Calculated properties

Ca₂MnO₃ [P-3m1], point defect Bi_Mn, 1 in 4 | DD-RSH-CAM (remark: doubtful) | total spin magnetic moment of the cell 14.02 μ_B